| Crystal | Space group | Functional | Electron effective mass [mₑ] |
|---|---|---|---|
| KNaCmF6 | P-3, no. 147 | r2SCAN | 9.60 |
| GaPbKF6 | P312, no. 149 | r2SCAN | 1.20 |
| CdLiKO2 | C2/m, no. 12 | r2SCAN | 0.43 |
| Ga4MgO7 | C2/c, no. 15 | r2SCAN | 0.34 |
| AuSr2P | R3m, no. 160 | r²SCAN+rVV10 | 0.42 |
| Al4Y4O11 | Pm, no. 6 | r2SCAN | 2.20 |
| Ti2AmLiO6 | Pmc2_1, no. 26 | r2SCAN | 9.50 |
| germanium dioxide (GeO2) | Ima2, no. 46 | r2SCAN | 0.52 |
| RbC10 | Im-3, no. 204 | r2SCAN | 2.00 |
| La2ONCl | C2/m, no. 12 | r2SCAN | 1.60 |
| PbK6I8 | Fm-3m, no. 225 | r²SCAN+rVV10 | 0.72 |
| Cs2CdFeC6N6 | Fm-3m, no. 225 | r2SCAN | 3.70 |